First-principles data

Si(100)-(2×1), with one OH and one H on each dimer, and every OH on the same side of the row, band of the Si-O stretch of OH bonded to Si (2 modes per cell) at the reacting site before the step O-H* + HfCl4 → O-HfCl3* + HCl, 1.2 nm² cell; rev-vdW-DF2; mean internuclear distance r of the bonds taking part in the stretch 1.685 Å
hexagonal AlN (aluminium nitride) (P6₃mc), γ-line for a rigid shift of 1/3[1̄21̄0] on the (101̄0) plane, slip between atomic layers 1.75 Å apart, 3% compression along the plane normal, energies as enthalpies at fixed normal stress; HSE06 on r²SCAN geometries (remark: not checked against measurements); γ_usf with in-plane atomic positions held fixed and relaxation along the plane normal 3009 mJ/m²
quartz (silicon dioxide) (P3₂21), Re substitutional on Si, total magnetization (μB): 1 for q = +2, 2 for q = +1; HISS (remark: such values missed their lab check); E_rel (q = +2, from the q = +1 geometry) 1.33 eV; Huang–Rhys factor S for relaxation in charge state +2 from the geometry of charge state +1 30; effective phonon energy at charge +2, +2/+1 configuration coordinate 37 meV; E_rel (q = +1, from the q = +2 geometry) 1.36 eV; Huang–Rhys factor S for relaxation in charge state +1 from the geometry of charge state +2 28; effective phonon energy at charge +1, +2/+1 configuration coordinate 41 meV
H₂SO₄-mediated In–O bond scission in the In₂O₃ model cluster In(OH)₂(H₂O)-OIn(OH)₂(H₂O) in water, 3 extra explicit H2O, [preassociated etchant] = 1 M, via initial coordination of the entering group to the metal; PBE0-D3(BJ)/SMD//B3LYP-D4 (remark: this method missed its lab check; the metal has fewer neighbors than in many solids, so may react far more easily than its film; the metal may hold too few waters; ωB97M-V's barriers on metals are below measured ones; forms with a further bridge, which can be much lower, were left out); maximum Gibbs energy rise from the reactants or any minimum to a later transition state at 25 °C 49.6 kJ mol⁻¹; per-bond log10 TST rate (rate in s⁻¹) for 1 M preassociated etchant at T = 25 °C 4.1
O atom adsorbed on Mo(110) at a C precoverage of 5.3 nm⁻², in-plane cell area 1.12 nm²; rev-vdW-DF2 (remark: this method missed its lab check on clean surfaces; the surface itself rearranges; the layer rearranges into a lower form than its reference); formation energy referenced to gas-phase H₂O and H₂ -2.05 eV; coverage-induced change in adsorption energy from the clean surface (positive if weaker) -0.23 eV
hydroxylated (111)-oriented slab of bixbyite Y₂O₃ with 3.1 bridged OH groups per nm², Si atom (in C3H9Si; bonded to 3 C, and to O of the surface) of the adsorbed product of the step O-H* + SiMe3(NMe2) → O-SiMe3* + HNMe2, coverage = 0.52/nm2; HSE06 ΔSCF on r²SCAN+rVV10 geometries (remark: not checked against measurements; the product may have lower forms); Si 2p3/2 core-level shift (CLS) referenced to Si with one N and 3 C neighbors in the free SiMe3(NMe2) molecule -0.95 eV
gas-phase reaction InEt2(hmds) + NH3 → InEt(NH2)(hmds) + C2H6, hmds: bis(trimethylsilyl)amido; ωB97M(2)//PBE0-D3(BJ) (remark: not checked against measurements; the barrier from the reactants' complex may be much higher); one-step activation enthalpy at 298 K relative to the separated reactants 84.8 kJ mol⁻¹
reaction Ru(EtCp)(dmpd)(g) + 38 O3(g) → Ru(s) + 14 CO2(g) + 38 O2(g) + 10 H2O(g), dmpd: 2,4-dimethylpentadienyl; ωB97M-V with measured sublimation enthalpies (remark: this method missed its lab check); change in enthalpy on reaction, ΔH, at 298 K -153.94 eV